SnPb$_{5}$S$_{3}$Te$_{2}$Se (space group Cm) by r²SCAN => E$_{f}$ -0.54 eV atom⁻¹
MgYAg6 (space group C2/m), neutral Ag vacancy (next to 8 Ag, 1 Mg and 3 Y), 32-atom cell, from the pure elements by r²SCAN => formation energy 0.75 eV
MnAu3 (space group P63/mmc), (0001) surface, 4.7 Å film by HSE (remark: not the ground state; doubtful) => DOS spin polarization near E$_{F}$ -2.92 %
NiSb$_{2}$ (nickel diantimonide) (space group Pa$\bar{3}$), (001) facet, thickness t = 12.4 Å by r2SCAN+rVV10 => N(E) within ~0.2 eV of E$_{F}$ 0.363 states/eV per atom
SnSi3 (space group Imm2) by HSE => average volume per atom 23.3 A^3/atom
Co$_{4}$Ni$_{5}$(001) surface (space group I4/mmm), thickness t = 6.9 Å by r²SCAN => surface energy σ 2.51 J m-2
KAgReBr$_{6}$ (space group P312) by HSE => magnetic moment per atom 0.33 μB per atom
ZrIrGa2 (space group Cmcm), (110) surface, 7.7 Å film by PET-OMAD-S (machine-learned potential) => surface energy σ 2.00 J m-2
YTi2Ga2 (space group I4/mmm), (100) surface, 6.0 Å film by HISS => maximum site-projected spin moment 1.675 μB
EuZn$_{11}$ (space group I4$_{1}$/amd), Au$_{\mathrm{Zn}}$ center (site 1 of 3), 1 in every 22 substituted by GGA-PBEsol => lattice parameter a 10.48 Å, unit-cell edge length c 6.711 Å, mean dopant–neighbour distance over the 12 closest atoms 2.815 Å, relative variation of the volume per atom 0.583 %
CrCo$_{4}$(110) surface (space group I4/m), thickness t = 7.7 Å by GGA-PBEsol (remark: doubtful) => magnetic moment per atom 0.85 μB per atom
Sn$_{2}$Nb$_{2}$O$_{7}$ (space group C2/m), Ga$_{\mathrm{Sn}}$ center, x_Ga = 12.5% by HSE (remark: doubtful: differences from other cells or methods may come from unequal k-meshes, smearings or other settings) => maximum site-projected spin moment 0.208 μB